Calculated properties

Q: What does LDA give for Ta₂FeCoPd₄ in No. 65?
A: The magnetization M is 0.34 μB/atom.

Q: What does r2SCAN give for TiNiIrSn in No. 119?
A: The magnetization M is 0.26 μB/atom.

Task: estimate the PBEsol+D3 result for CsCuAlF₆ in No. 5 (on the lattice of CsAgAlF6).
Answer: magnetization M 0.11 μB/atom

Q: What does r2SCAN give for VCuAu₂ in No. 119 (remark: not the ground state)?
A: The magnetization M is 0.63 μB/atom.

Q: What does HLE17 give for YCrF₆ in No. 148 (-4.5% biaxial strain in the (0001) plane)?
A: The magnetization M is 0.38 μB/atom.

Task: estimate the WC result for full-Heusler Co₂MnGa (+1% biaxial strain in the (111) plane).
Answer: magnetization M 1.02 μB/atom
Experiment gives unstrained Co2MnGa (cubic Heusler, Fm-3m) a saturation moment per atom of 1 μB.

Task: estimate the AM05 result for RhCo₅ in No. 123 (on the lattice of RhCu5).
Answer: magnetization M 1.53 μB/atom

Task: estimate the HISS result for VZr2S3Se3 in P3m1.
Answer: magnetization M 0.11 μB/atom

Q: What does PBEsol+SOC give for Ti₃IrCo₂ in No. 123?
A: The magnetization M is 0.22 μB/atom.

Task: estimate the r2SCAN result for MnRu2Bi in Fm-3m (on the lattice of MnRu2Sb).
Answer: magnetization M 1.03 μB/atom

Task: estimate the rev-vdW-DF2+SOC result for HfAl₂Mn₃ in No. 123 (remark: doubtful: the result may owe much to the strain of another method's geometry).
Answer: magnetization M 1.15 μB/atom

Task: estimate the PBEsol+SOC result for Co2ZnSn in Fm-3m.
Answer: magnetization M 0.10 μB/atom

Task: estimate the PBEsol+U+SOC result for GdPd2In in Fm-3m (-1% biaxial strain in the (001) plane).
Answer: magnetization M 1.80 μB/atom

Q: What does r2SCAN give for TaCo₂Ga in No. 225 (-3.6% biaxial strain in the (001) plane, other dimensions held)?
A: The magnetization M is 0.50 μB/atom.

Q: What does LDA+SOC give for Fe₃Ge in No. 221?
A: The magnetization M is 1.56 μB/atom.
As measured, it has a saturation moment per atom of 1.65 μB (cubic L1_2 (ε1), 0 K).

Q: What does HSE06+D3(BJ) give for CuSiO3 in Pmma (-3% uniaxial strain along [010]) (remark: not the ground state)?
A: The magnetization M is 0.20 μB/atom.